First-principles data

lithium copper technetium oxide (LiCu3Tc2O6) (C2/m) was studied in r²SCAN, where its magnetic moment per atom equals 0.00 μB per atom.